First-principles data

NiCo₃Sn₆Te₆ (101̄1) [R3̄], slab: large by DFT (r2SCAN) → adsorption energy of NH3 by r2SCAN -0.84 eV
BaCo3O6 [Cmcm], (001) surface by DFT (r2SCAN) → adsorption energy of NH3 by r2SCAN -1.01 eV